{"compound": "the gas-phase reaction GaMe2Cl + NH3 → GaMeCl(NH2) + CH4", "method": "transition-state theory on r²SCAN-D4//PBE0-D3(BJ)", "remark": "not checked against measurements; the barrier from the reactants' complex may be much higher", "log10(k_obs/s⁻¹) under pseudo-first-order conditions, 100 Pa co-reactant, 200 °C": -4.8, "log10(k_obs/s⁻¹) under pseudo-first-order conditions, 100 Pa co-reactant, 300 °C": -3.5, "log10(k_obs/s⁻¹) under pseudo-first-order conditions, 100 Pa co-reactant, 400 °C": -2.5}
{"compound": "gas-phase reaction MoO2(Me-amd)2 + NH3 → MoO2(NH2)(Me-amd) + HMe-amd", "system": "Me-amd: N,N'-dimethylacetamidinato", "method": "transition-state theory on ωB97M(2)//PBE0-D3(BJ)", "remark": "not checked against measurements; the saddle lies below the separated products; the barrier from the reactants' complex may be much higher", "log10(k_obs/s⁻¹) under pseudo-first-order conditions, 100 Pa co-reactant, 200 °C": -2.0, "log10(k_obs/s⁻¹) under pseudo-first-order conditions, 100 Pa co-reactant, 300 °C": -1.5, "log10(k_obs/s⁻¹) under pseudo-first-order conditions, 100 Pa co-reactant, 400 °C": -1.1}
{"compound": "the gas-phase reaction Ga(tBu)3 + H2O → Ga(tBu)2(OH) + isobutane", "method": "transition-state theory on r²SCAN-D4//PBE0-D3(BJ)", "remark": "not checked against measurements; the barrier from the reactants' complex may be much higher", "log10(k_obs/s⁻¹) under pseudo-first-order conditions, 100 Pa co-reactant, 200 °C": -0.3, "log10(k_obs/s⁻¹) under pseudo-first-order conditions, 100 Pa co-reactant, 300 °C": 0.1, "log10(k_obs/s⁻¹) under pseudo-first-order conditions, 100 Pa co-reactant, 400 °C": 0.5}
{"compound": "the gas-phase reaction Mo(NtBu)2(NMe2)2 + SiH4 → Mo(NtBu)2H(NMe2) + SiH3(NMe2)", "method": "transition-state theory on ωB97M(2)//ωB97M-V", "remark": "not checked against measurements; a lower saddle may have been missed", "log10(k_obs/s⁻¹) under pseudo-first-order conditions, 100 Pa co-reactant, 200 °C": -3.6, "log10(k_obs/s⁻¹) under pseudo-first-order conditions, 100 Pa co-reactant, 300 °C": -2.8, "log10(k_obs/s⁻¹) under pseudo-first-order conditions, 100 Pa co-reactant, 400 °C": -2.2}
{"compound": "gas-phase reaction Al(tBu)3 + H2O → Al(tBu)2(OH) + isobutane", "method": "transition-state theory on ωB97M-V//PBE0-D3(BJ)", "remark": "not checked against measurements; the reactants first form a complex; the barrier from the reactants' complex may be much higher", "log10(k_obs/s⁻¹) under pseudo-first-order conditions, 100 Pa co-reactant, 200 °C": 3.9, "log10(k_obs/s⁻¹) under pseudo-first-order conditions, 100 Pa co-reactant, 300 °C": 3.6, "log10(k_obs/s⁻¹) under pseudo-first-order conditions, 100 Pa co-reactant, 400 °C": 3.4}
{"compound": "gas-phase reaction HfCp2Me2 + H2O → HfCp2Me(OH) + CH4", "method": "transition-state theory on PBE0-D3(BJ)", "remark": "not checked against measurements; the barrier from the reactants' complex may be much higher", "log10(k_obs/s⁻¹) under pseudo-first-order conditions, 100 Pa co-reactant, 200 °C": -2.5, "log10(k_obs/s⁻¹) under pseudo-first-order conditions, 100 Pa co-reactant, 300 °C": -1.8, "log10(k_obs/s⁻¹) under pseudo-first-order conditions, 100 Pa co-reactant, 400 °C": -1.3}
{"compound": "gas-phase reaction AlBr3 + HF → AlFBr2 + HBr", "method": "transition-state theory on ωB97M-V//PBE0-D3(BJ)", "remark": "not checked against measurements; the saddle lies below the separated products; the reactants first form a complex; the barrier from the reactants' complex may be much higher", "log10(k_obs/s⁻¹) under pseudo-first-order conditions, 100 Pa co-reactant, 200 °C": 6.8, "log10(k_obs/s⁻¹) under pseudo-first-order conditions, 100 Pa co-reactant, 300 °C": 6.2, "log10(k_obs/s⁻¹) under pseudo-first-order conditions, 100 Pa co-reactant, 400 °C": 5.7}
{"compound": "the gas-phase reaction Ru(EtCp)(dmpd) + HF → Ru(EtCp)F + Hdmpd", "system": "dmpd: 2,4-dimethylpentadienyl", "method": "transition-state theory on ωB97M-V//PBE0-D3(BJ)", "remark": "not checked against measurements; the saddle lies below the separated products; unsure, as CCSD(T) disagrees; the barrier from the reactants' complex may be much higher", "log10(k_obs/s⁻¹) under pseudo-first-order conditions, 100 Pa co-reactant, 200 °C": -6.4, "log10(k_obs/s⁻¹) under pseudo-first-order conditions, 100 Pa co-reactant, 300 °C": -4.0, "log10(k_obs/s⁻¹) under pseudo-first-order conditions, 100 Pa co-reactant, 400 °C": -3.0}
{"compound": "gas-phase reaction SiMe3(NEt2) + NH3 → SiMe3(NH2) + HNEt2", "method": "transition-state theory on ωB97M-V//PBE0-D3(BJ)", "remark": "not checked against measurements; the barrier from the reactants' complex may be much higher", "log10(k_obs/s⁻¹) under pseudo-first-order conditions, 100 Pa co-reactant, 200 °C": -14.1, "log10(k_obs/s⁻¹) under pseudo-first-order conditions, 100 Pa co-reactant, 300 °C": -11.4, "log10(k_obs/s⁻¹) under pseudo-first-order conditions, 100 Pa co-reactant, 400 °C": -9.4}
{"compound": "the gas-phase reaction Rh(C5Me5)(CO)2 + NH3 → Rh(NH2)(CO)2 + C5Me5H", "method": "transition-state theory on r²SCAN-D4//PBE0-D3(BJ)", "remark": "not checked against measurements; the saddle lies below the separated products; the barrier from the reactants' complex may be much higher", "log10(k_obs/s⁻¹) under pseudo-first-order conditions, 100 Pa co-reactant, 200 °C": -12.0, "log10(k_obs/s⁻¹) under pseudo-first-order conditions, 100 Pa co-reactant, 300 °C": -9.5, "log10(k_obs/s⁻¹) under pseudo-first-order conditions, 100 Pa co-reactant, 400 °C": -7.8}
{"compound": "gas-phase reaction Si2H6 + H2O → SiH3(OH) + SiH4", "method": "transition-state theory on ωB97M(2)//PBE0-D3(BJ)", "remark": "not checked against measurements; the barrier from the reactants' complex may be much higher", "log10(k_obs/s⁻¹) under pseudo-first-order conditions, 100 Pa co-reactant, 200 °C": -15.3, "log10(k_obs/s⁻¹) under pseudo-first-order conditions, 100 Pa co-reactant, 300 °C": -12.0, "log10(k_obs/s⁻¹) under pseudo-first-order conditions, 100 Pa co-reactant, 400 °C": -9.6}
{"compound": "the gas-phase reaction Cu(iPr-amd)2 + H2O → Cu(OH)(iPr-amd) + HiPr-amd", "system": "iPr-amd: N,N'-diisopropylacetamidinato", "method": "transition-state theory on ωB97M-V", "remark": "not checked against measurements; the saddle lies below the separated products; the reactants first form a complex; the barrier from the reactants' complex may be much higher", "log10(k_obs/s⁻¹) under pseudo-first-order conditions, 100 Pa co-reactant, 200 °C": 5.1, "log10(k_obs/s⁻¹) under pseudo-first-order conditions, 100 Pa co-reactant, 300 °C": 4.5, "log10(k_obs/s⁻¹) under pseudo-first-order conditions, 100 Pa co-reactant, 400 °C": 4.1}